DFT results

At the r²SCAN level, RaCO3 [Pmmn] shows a net magnetic moment of 0.00 μB/atom.